First-principles data

Task: estimate the DFT-LDA result for an I-for-Se substitution (I_Se) (site 1 of 3) in Rb2Sb2SSe3 (P1, no. 1) (1 in 12).
Answer: calculated energy gap between occupied and unoccupied states 0.257 eV

Q: What does HSE06 hybrid DFT give for Sb substituting for Se (next to 1 Cd and 3 Hg) in Cd2Hg2Se3Te (P3m1) (1 in 12)?
A: The calculated energy gap between occupied and unoccupied states is 0.000 eV.

Q: What does DFT (PBEsol) give for Mg8O2AsS5 (Cc, no. 9) (middle pair)?
A: The calculated energy gap between occupied and unoccupied states is 0.444 eV.

Q: What does HSE06 hybrid DFT give for a F-for-O substitution (F_O) (site 1 of 4) in ordered Mg0.75Zn0.25O (P4/nmm, no. 129) (3.12% F)?
A: The calculated energy gap between occupied and unoccupied states is 0.000 eV.

Task: estimate the DFT-LDA result for an In-for-Ge substitution (In_Ge) in Sr2GeO4 (P2_1/c, no. 14) (1 in 4).
Answer: calculated energy gap between occupied and unoccupied states 0.613 eV

Q: What does HSE06 hybrid DFT give for a neutral Au vacancy in Sr4AuN2I (R-3m) (32-atom cell) (remark: doubtful)?
A: The calculated energy gap between occupied and unoccupied states is 0.313 eV.

Task: estimate the AM05 result for a Rb-for-Ba substitution (Rb_Ba) in cubic BaSi2 (1 in 8).
Answer: calculated energy gap between occupied and unoccupied states 0.000 eV

Task: estimate the PBE0 result for a C-for-N substitution (C_N) (next to 1 Zr) in Ba2ZrTiN4 (P4mm, no. 99) (1 in 16).
Answer: calculated energy gap between occupied and unoccupied states 0.000 eV and maximum site-projected spin moment 0.350 μB

Task: estimate the DFT-LDA result for As14Au2Te19 (P1, no. 1) (close pair).
Answer: calculated energy gap between occupied and unoccupied states 0.000 eV

Q: What does HSE06 hybrid DFT give for P substituting for Se (site 3 of 3) in a sheet of Zr2SSe3 (1 in 18)?
A: The calculated energy gap between occupied and unoccupied states is 0.000 eV.

Q: What does MS1 give for As substituting for Se in stannite Cu2CdGeSe4 (I-42m) (1 in 16)?
A: The calculated energy gap between occupied and unoccupied states is 0.000 eV.

Task: estimate the DD-r2SCANH result for Te substituting for I in MgH4O2I2 (C2/m) (1 in 6).
Answer: calculated energy gap between occupied and unoccupied states 2.971 eV, total magnetization of the cell 1 μB and maximum site-projected spin moment 0.567 μB

Task: estimate the r2SCAN meta-GGA result for Ta substituting for Cu in stannite Cu2ZnGeSe4 (I-42m) (1 in 8).
Answer: calculated energy gap between occupied and unoccupied states 0.000 eV

Q: What does HSE06 hybrid DFT give for TaNb3N4 (Amm2)?
A: The calculated energy gap between occupied and unoccupied states is 0.000 eV.

Task: estimate the vdW-DF-cx result for Pb substituting for Sn (site 1 of 2) in MgZnSn2As4 (I-4) (1 in 10).
Answer: calculated energy gap between occupied and unoccupied states 0.081 eV

Task: estimate the BLYP result for Fe substituting for Sn in Sn2Si3C2Ge3 (C2) (1 in 6).
Answer: calculated energy gap between occupied and unoccupied states 0.000 eV

Q: What does r2SCANh give for NaMg15C24 (Cm, no. 8)?
A: The calculated energy gap between occupied and unoccupied states is 0.000 eV.

Task: estimate the r2SCAN meta-GGA result for a Cd-for-Ag substitution (Cd_Ag) in Ag3AsO4 (R3c, no. 161) (1 in 12).
Answer: calculated energy gap between occupied and unoccupied states 0.000 eV

Q: What does r2SCAN meta-GGA give for a neutral missing As atom (V_As) in NaScAs2O7 (C2, no. 5) (33-atom cell)?
A: The calculated energy gap between occupied and unoccupied states is 1.120 eV.

Q: What does DFT (PBEsol) give for a neutral Ru-on-Al antisite in MgNbRuAl (F-43m) (32-atom cell) (remark: doubtful: the moment doesn't fit the electron count, so bands are partly filled on this k-mesh)?
A: The calculated energy gap between occupied and unoccupied states is 0.000 eV.

Q: What does DFT-LDA give for a Hg-for-Na substitution (Hg_Na) in Na2AgP (Cmcm, no. 63) (1 in 16)?
A: The calculated energy gap between occupied and unoccupied states is 0.000 eV.

Q: What does DFT (PBEsol) give for a neutral missing P atom (V_P) (next to 3 As, 3 Nb and 2 Ta) in Ta2Nb2As5P3 (Cm, no. 8) (36-atom cell)?
A: The calculated energy gap between occupied and unoccupied states is 0.000 eV.

Task: estimate the DFT (PBEsol) result for neutral P on the In site (P_In) in RaIn2P2 (P6_3/mmc, no. 194) (30-atom cell).
Answer: calculated energy gap between occupied and unoccupied states 0.173 eV

Task: estimate the HSE06 hybrid DFT result for a Zn-for-Ag substitution (Zn_Ag) (site 2 of 4) in AgVO3 (P1, no. 1) (1 in 8).
Answer: calculated energy gap between occupied and unoccupied states 1.889 eV, total magnetization of the cell 1 μB and maximum site-projected spin moment 0.957 μB